First-principles data

compound; symmetry; case; theory; remark; result
cristobalite-type BPO₄; I4̄; at p = 8 GPa; HSE03; -; calculated band gap 9.71 eV
Be₄KSb₃; P4/mmm; -; DFT-r2SCAN; -; formation energy 0.00 eV/atom
AsCl₂Br; P1; at p = 2 GPa; PET-OMat-S+D3(BJ) (machine-learned potential); without LO-TO splitting; highest zone-center phonon 336 cm-1
MgC₂; C2/m; -; r2SCAN-L; -; calculated band gap 2.60 eV
In₆NP₄As; R3; biaxial ε∥ = +1%, (0001) plane; SevenNet-l3i5+D3(BJ) (machine-learned potential); -; volume 24.1 Å³/atom
TiHfCSi; Pmn2₁; -; PET-MAD-S 1.6 (machine-learned potential); doubtful: it relaxed to a cell whose proportions differ from the given one's by over 8%; volume 14.8 Å³/atom
LaZnPN; R3m; -; MACE-MPA-0 (machine-learned potential); doubtful: it relaxed to a cell whose proportions differ from the given one's by over 8%; lowest optical phonon at the zone centre (negative if imaginary) 68.68 cm⁻¹
ordered LaCN₂I₀.₅Br₀.₅; Pm; -; DFT-r2SCAN; -; "highest zone-centre vibration of the computed cell 2031 cm⁻¹; energy of mixing from LaCN2Br and LaCN2I in the P21/m structure 5.716 meV/atom"
ordered Ga₀.₅Al₀.₅BP₂; Pm; biaxial ε∥ = -1.6%, (100) plane; MACE-MPA-0 (machine-learned potential); -; volume 15.6 Å³/atom
ordered CdS₀.₄Se₀.₂Te₀.₄; R3m; -; AK13; -; hole mass (harmonic mean over directions) 0.475 m_e
Al₂CoLaAg; P4/mmm; -; DFT-PBEsol; without LO-TO splitting; highest zone-center phonon 474 cm-1
PbSnGe₃Si₃; Pm; -; DFT-HSE06; -; "highest zone-centre vibration of the computed cell 376.5 cm⁻¹; energy of mixing from Sn2Ge3Si3 and Pb2Ge3Si3 in the Amm2 structure 1.783 meV/atom"
LiFeZr2O6; R3; -; WC; doubtful: it includes the strain energy of another functional's geometry; formation energy -2.63 eV/atom
IrRuLaB₂; I4̄m2; -; DFT (LDA); -; formation energy -0.56 eV/atom
Zn₆S₅Te; Cm; [010] axis strained uniaxially by +1%; DFT-r2SCAN; -; volume 21.0 Å³/atom
ordered Mg₀.₅Cd₀.₅Cu₂O₃; Pmm2; -; DFT-PBEsol; -; formation energy -0.99 eV/atom
Sc₆Mg₂N; Fm3̄m; -; DFT-PBEsol; -; lowest optical phonon at the zone centre (negative if imaginary) 62.08 cm⁻¹
ScYN2; P-3m1; -; DFT-r2SCAN; -; "density 5.149 g/cm³; mean distance to the nearest neighbour 2.347 Å; lattice constant a 3.330 Å; lattice constant c 16.31 Å; mean distance from the Y site to its 6 nearest neighbours 2.401 Å"
CsRbLi2Se2; P4mm; -; DFT-PBEsol; -; volume 27.0 Å³/atom
Zr₂CO; R3̄m; -; DFT-PBEsol; -; bulk modulus 216 GPa
Al₃YO₆; R3; [0001] axis strained uniaxially by +2.25%; DFT-r2SCAN; -; "energy relative to the unstrained cell 4.449 meV/atom; uniaxial stress, positive in tension 6.550 GPa"
InIr₂Ti; P4/mmm; using the ScIr₂In cell parameters; DFT-r2SCAN; -; "resistivity times mean free path, ρλ (in the basal plane) 85.02 10⁻¹⁶ Ω m²; resistivity times mean free path, ρλ (along c) 6.181 10⁻¹⁶ Ω m²"
V₂Ba₂Se₂OF₂; I4/mmm; -; LDA+U; not the ground state; calculated band gap 0.93 eV
GaZn₂Rh₆Hf₃; Immm; at p = 5 GPa; PET-OMAD-S (machine-learned potential); without LO-TO splitting; highest zone-center phonon 213 cm-1
CdMn₄Nb; F4̄3m; -; DFT-r2SCAN; -; calculated band gap 0.00 eV
Li2AlBSe4; I-4; -; r2SCAN+D4; -; formation energy -0.94 eV/atom
Sr₂RaSe₃; P3̄m1; biaxial ε∥ = +1%, (112̄0) plane; DFT-r2SCAN; -; strain normal to the (11-20) plane -0.676 %
Hf2Ti2CN3; Pmmm; -; DFT-r2SCAN; without LO-TO splitting; highest zone-center phonon 700 cm-1
Ca₂AsN₃; Cmc2₁; -; DFT-PBEsol; -; "mean electronic relative permittivity 4.993; long-wavelength refractive index (mean over directions) 2.235"
Ca2PF; Pmmn; -; DFT-PBEsol; -; calculated band gap 0.97 eV
ordered Al₀.₅In₀.₅O; I4mm; -; DFT-HSE06; -; volume 15.0 Å³/atom
HfCr5Ga2; P-4m2; -; DFT-r2SCAN; -; density of states within about 0.2 eV of the Fermi level 0.761 states/eV per atom